HgRhF6 (space group #148)
functional: DFT (r2SCAN)
hole mass (in the ab plane): 10 m_e
hole mass (along c): 12 m_e

AgNpTiO6 (space group #163)
functional: DFT (r2SCAN)
hole mass (in the ab plane): 2.0 m_e
hole mass (along c): 9.9 m_e

Ca3TcO6 (space group #148)
functional: DFT (r2SCAN)
hole mass (in the ab plane): 6.3 m_e
hole mass (along c): 6.9 m_e

RbMgAlSb2 (space group C2/m)
functional: r²SCAN+rVV10
hole mass (along b): 0.22 m_e
hole mass (at 6° from the normal to the ab plane): 6.6 m_e
hole mass (at 6° from a): 11 m_e

LaCrRuO6 (space group #2)
functional: r²SCAN+U
hole mass (at 5° from a): 4.7 m_e
hole mass (at 11° from c): 9.1 m_e
hole mass (at 11° from the normal to the ac plane): 19 m_e

PbMnH2Cl8 (space group #12)
functional: r²SCAN+U+rVV10
hole mass (along c): 0.84 m_e
hole mass (along b): 3.7 m_e
hole mass (normal to the bc plane): 11 m_e

CuF2·2H2O (space group C2/m)
functional: r²SCAN+rVV10
hole mass (at 5° from c): 6.7 m_e

C12H11ClN4O2Pd (space group #12)
functional: r²SCAN+rVV10
hole mass (along a): 19 m_e
hole mass (along b): 36 m_e

Na2UO3(TeO3) (space group #146)
functional: DFT (r2SCAN)
hole mass (in the ab plane): 4.5 m_e
hole mass (along c): 1.9 m_e

Rb2Zr(PO4)2 (space group P-3)
functional: DFT (r2SCAN)
hole mass (in the ab plane): 11 m_e
hole mass (along c): 27 m_e

RbAuO (space group #139)
functional: DFT (r2SCAN)
hole mass (in the ab plane): 28 m_e
hole mass (along c): 2.7 m_e

CsCo2SbBr8 (space group #148)
functional: r²SCAN+U+rVV10
hole mass (in the ab plane): 8.0 m_e
hole mass (along c): 5.6 m_e